Computed values

Within PBEsol, a neutral C vacancy in Nb2InC MAX phase (P63/mmc) (32-atom cell, from the pure elements) is found to have a formation energy E_f of 2.71 eV.